Simulation summary

| compound | symmetry | system | theory | remark | result |
|---|---|---|---|---|---|
| hydroxylated monoclinic HfO2(-111) surface (2.3 terminal OH/nm², 2.3 bridging OH/nm²) | - | Si atom (bonded to 2 H and 2 N, and to O of the surface) of intact adsorbed SiH2(NMe2)2, coverage 0.76 × 10¹⁴ cm⁻² | PBEsol ΔSCF on r2SCAN+rVV10 geometries | its lab check passed, but had no case like this; a bond of the surface opens | Si 2p3/2 binding energy (referenced to the vacuum level of the adsorbate-free surface, calibrated to one measured line) 106.02 eV |
| gaseous Si(OH)3(cyclo[NCHCHCHCH]) | - | - | ωB97X-D3(BJ) | - | μ 1.77 D |
| conversion of Al(OH)2(NHAlCl2(H2O))(H2O) into Al(OH)2(NH2)(H2O) and AlFCl2(H2O) by reaction with HF in water | - | solutes in molecular (undissociated) form, 1 M in pure water, implicit solvation only | LC-ωPBE-D3(BJ)/SMD//B3LYP-D4 | checked against only a few measurements; the continuum hydrates HF too weakly | free-energy change ΔG from reactants to products at 25 °C -73.9 kJ/mol |
| 4H-SiC | P63mc | S on C's site next to a vacancy of C, on the hexagonal site of C and the quasi-cubic site of C, net spin 0 μB at charge +2 and 1 μB at charge +1 | HISS | - | offset ΔQ of the potential energy curve minima for charge states +2 and +1 3.06 amu^½ Å; ΔR_max between charge states +2 and +1 0.43 Å |
| Si2H6* → 2 SiH3* over Si-precovered, Si-terminated Mo3Si(110) at an extra Si density of 8.9 nm⁻² | - | A = 1.35 nm² | harmonic transition-state theory on RPBE//rev-vdW-DF2 | the reactant is unbound in this method, so this means little | log10 k_fwd (s⁻¹) at 200 °C 2.7; log10 k_fwd (s⁻¹) at 300 °C 4.2; log10 k_fwd (s⁻¹) at 400 °C 5.3 |
| otherwise clean AlAs(110) | - | reaction CH3* + H* → CH4(g) (recombinative desorption) at two top atoms that face each other across a trough (Al-CH3 and As-H), simulation cell of area 1.36 nm² | r2SCAN+rVV10 | its k-points omit Γ, so the gap may be too wide | E_HOMO − E_vac of the slab before the reaction step -5.61 eV; energy of the slab's lowest unoccupied state relative to the vacuum level before reaction -3.86 eV; post-reaction HOMO level of the slab relative to E_vac (any gaseous by-product removed) -5.81 eV |
| bare Rh(111) | - | C atom (in C4CrO4; bonded to O and Cr) of reacted Cr(CO)6 (split into C4CrO4 (on Rh) and 2 × CO (on Rh)), coverage 1.01 per nm² | r2SCAN+rVV10 | other products may be lower | interatomic distance between bonded C and O atoms 1.14 Å; interatomic distance between bonded C and Cr atoms 1.88 Å; vertical distance above the highest heavy atom of the adsorbate-free surface 3.8 Å |
| InP (indium phosphide) | F-43m, cubic | Ga substituting for P at the In core of a 30° Shockley partial, Burgers vector 1/6⟨112⟩, line along ⟨110⟩, glide plane (111), core structure: glide set, with its core atoms paired along the line, one defect per 16.7 Å of line | r²SCAN | - | shortest bond length of Ga at the dislocation core in the 0 charge state 2.53 Å; q_Löwdin(Ga) at the dislocation core, defect charge q = 0 -0.47 e; distance r from the core center, most stable site, charge state 0 2.2 Å; excess Voronoi volume of its most stable site in the clean dislocation core, for charge state 0 0.0 % |
| Ni substituting for Ru at the Σ5 (210)[001] symmetric tilt grain boundary in CsCl-type RuAl | - | 0.84 solute atoms per nm² | GGA-PBEsol | not checked against measurements; the solute's site lies off the boundary plane | E_seg (best site, relative to the matching site in bulk RuAl, negative if bound) 0.05 eV |
| the reaction Ru(hfac)2(CO)2* → Ru(hfac)2(CO)* + CO* on Ru(0001) precovered with 23.9 B per nm² | - | 1.59 nm² cell, hfac: hexafluoroacetylacetonate | RPBE//rev-vdW-DF2 | the barrier may be too high, as the path starts above the reactants' lowest state; the search may have missed a lower arrangement of the layer; the reactant is unbound in this method, so this means little | forward activation barrier from the adsorbed reactant 1.99 eV |
| Si (silicon) | - | Te–Te defect pair (Te_Si–Te_Si), charge +1, spin 1/2, about C3v symmetry, nucleus: Si with 4 Si at 2.36 Å, 4.48 Å from the atom with the most spin, mean of 3 alike | PBEsol on HSE06 geometries | probably depends on the cell's size; the isotropic part lacks core polarization | isotropic part of the ²⁹Si hyperfine tensor -21.1 MHz; anisotropic ²⁹Si hyperfine constant b (A∥ = a + 2b) 0.08 MHz |
| clean GaN(10-10) slab | - | N atom (bonded to 2 C and Si, and to Ga of the surface) of intact adsorbed SiMe3(NMe2), coverage 1.01 × 10¹⁴ cm⁻² | r2SCAN ΔSCF on r2SCAN+rVV10 geometries | not checked against measurements; at best metastable, as a reacted form is lower | ΔBE(N 1s) vs. N bonded to 2 C and 1 Si in Me3SiNMe2(g) 1.01 eV; initial-state N 1s binding-energy shift vs. N bound to 2 C and Si in gas-phase (dimethylamino)trimethylsilane (DMATMS) 2.78 eV; N 1s XPS shift, final-state part (ref. N bonded to 2 C and 1 Si in SiMe3(NMe2) gas) -1.77 eV |
| SiO2/4H-SiC(1-100) | - | C atom (bonded to 4 Si at 1.88 to 1.92 Å; 4.8 Å from the defect's centre; 1.0 Å into the 4H-SiC from the interface) at interstitial H (charge +1; 1.3 Å into the amorphous SiO2 from the interface) in a stack | r2SCAN ΔSCF on HSE06 geometries | atoms' shifts narrowly missed their lab check; one small model of the interface | change in the same atom's C 1s binding energy on introducing the defect 0.39 eV |
| 4-atom Sb cluster on the bare GaAs(110) surface | - | without surface reaction | GGA-PBEsol | the same calculation in r2SCAN+rVV10 missed its lab check | energy of the heaped or upright form relative to the flat-lying form 0.63 eV |
| amorphous GeSe network | - | reaction Ge-Ge + HCl → Ge-Cl + H-Ge of one molecule with one Ge-Ge bond, representative 2.5 Å Ge–Ge bond, attacked Ge with 3 Se + 1 Ge neighbours, leaving Ge with 4 Ge at 82°, 107°, 112° to the bond | r2SCAN+rVV10 | this method missed its lab check on reaction energies; a learned potential made the glass | reaction energy relative to the gas-phase molecule and the pristine glass (negative = exothermic) 0.11 eV |
| BAs:C (F-43m, N_C = 5.7×10²⁰ cm⁻³, 1.56% of As sites) | - | periodic dopants in charge state q = 0, undoped lattice parameters from r2SCAN, w/o SOC | HSE06 on r2SCAN geometries | not checked against measurements | scattering potential of the dopant for valence band holes (product of cell volume and r.m.s. matrix element, wave vector change 0.57 Å⁻¹, 0.35 eV from the band edge) 15 eV Å³ |
| Mo(110) (clean surface) | - | Si atom (bonded to 3 H, and to 3 Mo of the surface) of intact adsorbed SiH3, coverage 0.89 × 10¹⁴ cm⁻² | r2SCAN ΔSCF on r2SCAN+rVV10 geometries | not checked against measurements; at best metastable, as a reacted form is lower | E_B(Si 2p3/2) + Φ(adsorbate-free surface) − E_B(Si 2p3/2 of Si bonded to 4 H in gas-phase SiH4) -2.79 eV; silicon 2p3/2 chemical shift (initial-state part, relative to silicon bonded to 4 H in SiH4 vapour, after adding the work function of the surface without adsorbates) 1.00 eV; final-state (FS) term of the Si 2p3/2 CLS (ref. Si bound to 4 H in SiH4 gas, adsorbate-free surface WF added) -3.79 eV |
| amorphous indium zinc oxide with an atomic In:Zn ratio of 1:3 | - | O atom (bonded to 1 In and 3 Zn; 2.64 Å from the defect) at an O vacancy holding two H (charge +2; as one H on metal and a hydroxyl; the missing O was bonded to 1 In and 3 Zn; nearest metals In at 1.9 Å, Zn at 2.2 Å, Zn at 2.2 Å, Zn at 2.3 Å and In at 3.3 Å) | r²SCAN | such values missed their lab check; a learned potential made the glass | ¹⁷O NMR quadrupolar coupling parameter C_Q -1.75 MHz; quadrupole asymmetry parameter η 0.77 |
| (101)-oriented alpha-cristobalite SiO2 with 4.9 Q3 Si-OH surface sites per nm² | - | band of the N-C stretch of CH2 bonded to C and N (mixed with the N-C stretch of CH3 bonded to N; one mode per cell) at the reacting site before the step O-Hf(NEtMe)(OH)2* + H2O → O-Hf(OH)3* + HNEtMe (earlier: Hf(NEtMe)4 binds at O-H and loses NEtMe as HNEtMe, then H2O replaces the grafted group's NEtMe with OH, releasing HNEtMe (twice)), simulation cell of 1.6 nm² | rev-vdW-DF2 | - | average length of the stretching bonds 1.462 Å |
| oxygen interstitial close to the amorphous HfO2/amorphous InGa3Zn2O8 interface | - | d = 0.7 Å from interface 1 into a-HfO2, bonding: 1 O (q = +2), 2 Hf + 2 Zn (q = -2) | HSE | one site in one model | net magnetic moment (spin only) in charge state -2 0.00 Bohr magnetons; d_min of the O atom (bond to Zn, q = -2) 1.929 Å; partial charge of the oxygen atom from intrinsic atomic orbitals, charge state -2 -1.07 e |
| Ti(CH3)Cl3* → Ti(CH2)Cl3* + H* on the Al-terminated Al3Ti(110) surface with 5.7 C2H5/nm² preadsorbed | - | A = 1.4 nm² | harmonic transition-state theory on r2SCAN+rVV10//rev-vdW-DF2 | the same calculation in rev-vdW-DF2 missed its lab check on clean surfaces' barriers; an adsorbed state may be short-lived; the layer rearranges into a higher form than its reference, and a lower one may exist; a lower path may have been missed; may be too fast, as any rise to the separated fragments isn't counted | log10 k_fwd (s⁻¹) at 200 °C -6.9; log10 k_fwd (s⁻¹) at 300 °C -3.6; log10 k_fwd (s⁻¹) at 400 °C -1.3 |
| Ga-substituted polar orthorhombic Hf0.25Zr0.75O2 with Ga on 6.25% of cation sites and 1.56% of the O sites vacant to compensate it | - | unstressed, one Zr23Hf7Ga2O63 special quasi-random structure, single-domain, long axis labelled 1, positive 3 along the polarization relative to the fluorite parent phase | r2SCAN+rVV10 | not checked against measurements | piezoelectric charge constant d33 -1.5 pm/V; piezoelectric charge constant d31 -2.5 pm/V; piezoelectric charge constant d32 -3.4 pm/V; piezoelectric charge constant d15 -3.3 pm/V; piezoelectric charge constant d24 13.5 pm/V; substrate-clamped piezoelectric response d33,f along c -3.32 pm/V |
| alpha-aluminum oxide | R-3c, rhombohedral | vacancy–Si defect pair (V_Al–Si_Al), charge 0, C3 symmetry, atom: the defect's Si, with 6 O as neighbours | r²SCAN | - | Einstein frequency along the stiffest axis (all other atoms fixed) 530 cm-1; Einstein-oscillator wavenumber ν̃_E for one atom vibrating along its second-stiffest axis in an otherwise rigid lattice 523 cm-1; single-atom vibrational frequency in the softest direction with all other atoms frozen 467 cm-1 |
| AlN (aluminum nitride) | - | B–B defect pair (B_Al–B_Al), charge +1, spin 1/2, about C1 symmetry, nucleus: N with 1 B at 1.66 Å and 3 Al at 1.93 to 1.95 Å, 2.49 Å from the atom with the most spin | HSE | - | ¹⁴N principal hyperfine coupling constant (smallest in magnitude) 11.1 MHz; principal component of A(¹⁴N) with the second-largest magnitude 11.2 MHz; A(¹⁴N) principal value (largest in magnitude) 24.9 MHz; core contribution to A_iso(¹⁴N) -4.29 MHz |
| RuSi (ruthenium monosilicide) | Pm-3m, cubic | vacancy-mediated Sc diffusion, substitutional on the Ru site, paired with a Ru vacancy, chemical potentials limited by the elemental phases or spontaneous vacancy formation, competing compounds neglected | PBEsol on r2SCAN geometries | the same calculation in r2SCAN missed its lab check; may not be converged with the cell's size; an upper bound; diffusion in real samples may be far faster | diffusion activation energy at the equilibrium vacancy concentration under Ru-rich conditions 4.88 eV; diffusion activation energy at the equilibrium vacancy concentration under Si-rich conditions 3.96 eV |
| MgZnO2:Si (space group Pmc2₁) with Si substituting 6.25% of Mg, [Si_Mg] = 1.3×10²¹ cm⁻³ | - | ordered alloy, neutral dopants in a periodic supercell, undoped r2SCAN lattice parameters, without SOC | r²SCAN | the same calculation in HSE06 missed its lab check | absorption-edge blueshift of the pristine host in the rigid-band approximation (RBA) at equivalent electron doping 1.588 eV; electron effective mass from the plasma frequency (undoped host, rigid bands, same n) 0.601 m0; bare plasma energy for the same number of electrons in the rigid bands of the undoped host 2.46 eV |
| second transition state in the aqueous oxidation of the Si-H bond of Si(SiH3)F2-H (a cluster model of silicon) by H2SO5 | - | 3 further explicit waters, etchant at 1 mol/L, its parts already together, multistep oxidation; at this point: H-O forms, Si-H breaks, O-O breaks and H transfer | B3LYP-D4/C-PCM | - | silicon–hydrogen separation along the bond to the leaving group 1.576 Å; magnitude of the unstable-mode frequency 478 cm-1 |
| bare (10-10)-oriented β-Si3N4 surface | - | Cl atom (bonded to Si of the surface) of reacted SiMe3Cl (split into C3H9Si (on N) and Cl (on Si)), coverage 0.76 × 10¹⁴ cm⁻² | r2SCAN ΔSCF on r2SCAN+rVV10 geometries | its lab check passed, but had no case like this; other products may be lower | Cl 2p3/2 binding energy (referenced to the vacuum level of the adsorbate-free surface, calibrated to one measured line) 205.39 eV |
| reactant complex (RC) for the ligand-exchange reaction SiH3N(CH3)2 + BBr3 → SiH2BrN(CH3)2 + BHBr2 in the gas phase | - | singlet spin state | ωB97M-V//ωB97X-D3(BJ) | not checked against measurements | ΔH_298 with respect to the isolated reactants -116.9 kJ/mol |
| short-circuited Ru(0001)/Hf0.5Zr0.5O2(111)/Ru(0001) capacitor with a polar Pca2_1 film | - | 6 cation planes thick, ordered alloy, hcp Ru strained to fit the film, abrupt single-domain model, polarization counted from cubic fluorite, with Zn in place of all the outermost cations and 1 O removed for each outermost cation at its top interface, polarized away from the top interface | r2SCAN+rVV10 | the same calculation in HSE06 missed its lab check | n-type Schottky barrier with polarisation pointing away from the interface 2.95 eV; Φ_n (P pointing toward the interface) 1.98 eV; E_F − E_V at the interface that the polarisation points away from 1.62 eV; E_F − E_V at the interface that the polarisation points towards 2.60 eV |
| cubic yttria | - | Hf–Ca defect pair (Hf_Y–Ca_Y), ground-state structure at each charge state q | r²SCAN | not checked against measurements | (0/−) acceptor level above the valence band 4.61 eV; pressure coefficient of the (0/-1) transition level relative to the valence band maximum 20 meV/GPa; pressure coefficient of E_C − ε(0/-1) 7 meV/GPa |
| Cl_O in amorphous In-Ga-Zn-O (In:Ga:Zn = 4:2:3) | - | site: O, original bonds: O–In 2.05 Å, O–In 2.10 Å, O–In 2.11 Å | HSE06 (relaxed in HSE06) | a learned potential made the glass; not checked against measurements; one site in one model; includes a lasting rearrangement of the glass | Fermi level, counted upwards from the conduction band minimum, at which the ion takes two electrons and parts into a neutral O vacancy and a distant ion (charge +1) 0.58 eV |